DFT (PBEsol) predicts that a (001) surface slab of tin antimonide (SnSb) (about 9 Å thick, with Y for the outermost Sn) has an average distance from each atom to its closest neighbor of 3.039 Å, a thickness excluding van der Waals radii of 6.559 Å and a nearest-neighbor distance between a substituted site and the rest of the film of 3.027 Å.
DFT (PBEsol) gives ZnMgO₂(101̄0) surface in #166 (4.3 Å film) an average distance from each atom to its closest neighbor of 1.893 Å, a separation of the film's two opposite outermost atomic planes of 4.453 Å and a smallest interatomic separation of 1.761 Å.